Calculated properties

MgZn$_2$Te$_3$ (Imm2), (100) facet, 4.4 Å thick film
functional: DFT (PBEsol)
conduction band minimum below the vacuum level: 3.0 eV

In$_5$AlP$_6$ (Pmm2)
functional: r2SCAN meta-GGA
cell length a: 4.121 Å
b: 12.38 Å
c-axis lattice parameter: 5.822 Å
volumetric mass density: 4.399 g/cm³
mean nearest-neighbor separation: 2.490 Å
mean interatomic distance between phosphorus and its 4 nearest neighbouring atoms: 2.525 Å